First-principles data

1. α-quartz SiO2 [P3_221], N interstitial defect, ground-state structure at each charge state q: DD-r²SCAN (remark: not checked against measurements) trap level E_t − E_v (0/-1) 6.72 eV, shift per unit pressure of the (0/-1) defect level measured from the valence band edge, E_T − E_V -100 meV/GPa, pressure coefficient of the energy separation from the (0/-1) level up to the CBM 229 meV/GPa
2. diamond-cubic Ge [Fd-3m], Zn on Ge's site: DD-RSH-CAM (remark: an unsure finite-size correction; spin-orbit coupling matters here, and is left out; may be too deep; a charge may not be stable; this method missed its lab check) trap level E_t − E_v (0/-1) 0.25 eV, trap depth E_c − E_t (0/-1) 0.46 eV, trap level E_t − E_v (-1/-2) 0.37 eV, trap depth E_c − E_t (-1/-2) 0.34 eV; vs experiment: Ge (Fd-3m): defect level above the valence band = 0.03 eV (for Zn, first acceptor state), defect level above the valence band = 0.0333 eV (for Zn, acceptor), defect level above the valence band = 0.09 eV (for Zn, second acceptor level), defect level above the valence band = 0.03 eV (for Zn, double acceptor, first level (0/-))
3. substitutional C on the N site (C_N) in freestanding monolayer h-BN: r²SCAN+rVV10 (remark: the carrier is lower when delocalised; such values missed their lab check) trap level E_t − E_v (+1/0) -0.65 eV, (+1/0) charge transition level relative to the vacuum level -6.69 eV
4. carbon atom replacing selenium in a free-standing 2H-WSe2 monolayer: dielectric-dependent range-separated hybrid r²SCAN (remark: such values missed their lab check) trap level E_t − E_v (0/-1) 1.50 eV, trap depth E_c − E_t (0/-1) 1.07 eV, (0/-1) charge transition level relative to the vacuum level -4.26 eV, trap level E_t − E_v (-1/-2) 2.65 eV, trap depth E_c − E_t (-1/-2) -0.08 eV, (-1/-2) charge transition level relative to the vacuum level -3.11 eV
5. romarchite (SnO), Nb replacing Sn: HSE06 + a hydrogenic model with r²SCAN's band mass (remark: an unsure finite-size correction; less sure for a partly filled d or f shell; this method missed its lab check) trap level E_t − E_v (+1/0) 0.33 eV, trap depth E_c − E_t (+1/0) 0.01 eV
6. ordered Hf0.5Zr0.5O2 [Pc], Y replacing Hf, net magnetization 2 μB (q = +1), 1 μB (q = 0), metastable geometry for q = 0: DD-r²SCAN (remark: the same atoms are lower as another defect; the host itself traps this carrier about as well) trap level E_t − E_v (+1/0) 0.89 eV, trap depth E_c − E_t (+1/0) 5.44 eV
7. Zn_Sn in free-standing puckered monolayer SnS: HSE06 hybrid DFT (remark: the defect holds the carrier little better than the perfect sheet does; one charge is never the lowest in HSE06 (negative U); such values missed their lab check) trap level E_t − E_v (0/-1) 2.25 eV, trap depth E_c − E_t (0/-1) -0.02 eV, (0/-1) charge transition level relative to the vacuum level -2.96 eV, trap level E_t − E_v (-1/-2) 2.22 eV, trap depth E_c − E_t (-1/-2) 0.01 eV, (-1/-2) charge transition level relative to the vacuum level -2.99 eV
8. cubic Y2O3 [Ia-3], C on O's site: DD-RSH-CAM (remark: the host's gap may be too wide) trap level E_t − E_v (+4/+2) 3.76 eV, trap depth E_c − E_t (+4/+2) 3.33 eV, trap level E_t − E_v (+2/0) 4.22 eV, trap depth E_c − E_t (+2/0) 2.86 eV, trap level E_t − E_v (0/-1) 4.60 eV, trap depth E_c − E_t (0/-1) 2.48 eV
9. 1T-PtSe2 (monolayer, free-standing), defect: In adatom: HSE06 hybrid DFT (remark: such values missed their lab check) trap level E_t − E_v (+1/0) 1.37 eV, trap depth E_c − E_t (+1/0) 0.61 eV, (+1/0) charge transition level relative to the vacuum level -4.76 eV, trap level E_t − E_v (0/-1) 2.13 eV, trap depth E_c − E_t (0/-1) -0.15 eV, (0/-1) charge transition level relative to the vacuum level -4.00 eV
10. Al5Y3O12 garnet, W interstitial defect: G₀W₀@r²SCAN + r²SCAN relaxation energies (remark: a lower state may be missing; spin-orbit coupling matters here, and is left out; less sure for a partly filled d or f shell; an unsure finite-size correction; the host's gap may be too narrow; not converged with the cell's size; not checked against measurements) trap level E_t − E_v (+6/+5) 1.70 eV
11. C [Fd-3m], Ge substitutional complexed with a lattice vacancy, ground-state structure at each charge state q: r2SCAN meta-GGA trap level E_t − E_v (0/-1) 1.53 eV, shift per unit pressure of the (0/-1) defect level measured from the valence band edge, E_T − E_V 1 meV/GPa, pressure coefficient of the energy separation from the (0/-1) level up to the CBM 4 meV/GPa
12. As2Se3 [C2/m], Si replacing As, 4i site, CN = 6 (Se), mean d = 2.68 Å: DD-RSH-CAM (remark: a less sure level; this method missed its lab check) trap level E_t − E_v (+1/0) 0.90 eV, trap depth E_c − E_t (+1/0) 0.04 eV
13. monoclinic HfO2, Tc replacing Hf, ground-state structure at each charge state q: DD-r²SCAN (remark: not checked against measurements) trap level E_t − E_v (+1/0) 2.20 eV, shift per unit pressure of the (+1/0) defect level measured from the valence band edge, E_T − E_V 35 meV/GPa, pressure coefficient of the energy separation from the (+1/0) level up to the CBM -27 meV/GPa
14. zinc-blende BP [F-43m], Co interstitial defect: G₀W₀@r²SCAN + r²SCAN relaxation energies (remark: a lower state may be missing; less sure for a partly filled d or f shell; not converged with the cell's size; not checked against measurements) trap level E_t − E_v (0/-1) 1.63 eV
15. alpha-Si3N4 [P31c], Sb on Si's site, on the 6c site with 4 N neighbours at a mean 1.74 Å: HSE06 hybrid DFT (remark: a charge may not be stable; the host's gap may be too narrow; this method missed its lab check) trap level E_t − E_v (-1/-2) 5.43 eV, trap depth E_c − E_t (-1/-2) 0.71 eV
16. ZnGaInO4 [P2/m], Ir replacing Ga, cation-ordered structure, total magnetic moment 1 μB for q = +1 and 2 μB for q = 0: DD-r²SCAN trap level E_t − E_v (+1/0) 2.63 eV, trap depth E_c − E_t (+1/0) 1.45 eV